Simulation summary

Within r2SCAN+D3(BJ)-ATM, KRbH2I4 (I422) is found to have a CBM effective mass of 0.74 m0. RuNbWV (F-43m) was studied in LDA, where its atomic volume equals 14.5 Å³/atom. delafossite AlAgO2 (R-3m) (uniaxial strain ∥ [1-100]: -2.25%) was studied in r²SCAN, where its strain energy per atom equals 5.462 meV atom⁻¹ and its applied uniaxial stress (σ > 0 for tension) equals -6.913 GPa. Within vdW-DF3-opt1, In2KBr3 (Immm) is found to have an atomic volume of 34.5 Å³/atom. CuMoTiZr (F-43m) was studied in r2SCAN+D3(BJ)-ATM, where its atomic volume equals 16.2 Å³/atom. Within PBEsol, Ru2HfB2 (I4/mmm) is found to have an electronic density of states near the Fermi level (within about 0.2 eV) of 0.614 states/eV per atom. Cd3Ca2Se4Te (Cm) was studied in CAM-B3LYP, where its computed VBM–CBM gap equals 3.73 eV. PdRh2Mg6 (P-3m1) was studied in HSE06, where its electronic density of states near the Fermi level (within about 0.2 eV) equals 0.196 states/eV per atom.